Simulation summary

Ca2Co2O5 (space group P4/mmm) was studied in MACE-MPA-0 (machine-learned potential) (remark: not the ground state; without LO-TO splitting), where its highest-frequency Γ mode without LO–TO splitting equals 478 cm-1.
Hf3VO8 (space group R-3m, No. 166) was studied in PET-OMat-S (machine-learned potential) (remark: without LO-TO splitting), where its highest-frequency Γ mode without LO–TO splitting equals 609 cm-1.